Ba3Hf2O6(O2) (space group C2/m) was studied in DFT-HSE06, where its formation enthalpy equals -3.0 eV/atom.
Nickel at the copper position in HfHgCuKO4 (space group P2/m) was studied in the study of a defect (r2SCAN, against HSE06's band edges), where its mid-gap defect formation energy in the most favourable chemical-potential limit equals 1.43 eV.
Within r2SCAN+rVV10, PbW6Ta13 (space group P4/mmm) is found to have a formation enthalpy of 0.0 eV/atom.
NaReO4 (space group I41/a) was studied in r2SCAN+rVV10, where its elastic shear modulus equals 19 GPa and its E equals 50 GPa.